[transition-state theory on r2SCAN+rVV10] porous carbon-doped oxide (SiCOH) with a methyl-to-silicon ratio of 2:3 (Si₂₇C₁₈O₄₅H₅₄ supercell), one HF molecule, bottleneck geometry for a single cell: centre to nearest atom of the empty glass 2.18 Å, shortest guest–glass separation H···H 2.25 Å (remark: not checked against measurements; the glass is a bond-switching model; a lower path may be missing; uncertain by an order of magnitude or more; a real film may be far more permeable): common logarithm of that cell's permeation coefficient in mol/(m s Pa) for a dilute gas at 200 °C = -11.5, common logarithm of that cell's permeation coefficient in mol/(m s Pa) for a dilute gas at 400 °C = -12.1
[transition-state theory on r2SCAN on r2SCAN+rVV10 geometries] amorphous SiO2, one H2O molecule (remark: the same calculation in r2SCAN+rVV10 missed its lab check on average over such films; a learned potential made the glass; may hold only below about 10^5 Pa; uncertain by an order of magnitude or more; a real film may be far more permeable; in some cells what the saddle joins is unconfirmed, or the barrier is only a lower bound for its path, or the gas only turns or shifts at the saddle, or one of the path's saddles is unconfirmed, so the barrier may be too low, or the top is approximate, as no saddle converged, or a lower path may be missing): dilute-gas permeability at 25 °C (log10 of the value in mol/(m s Pa), median of 5 cells) = -22.2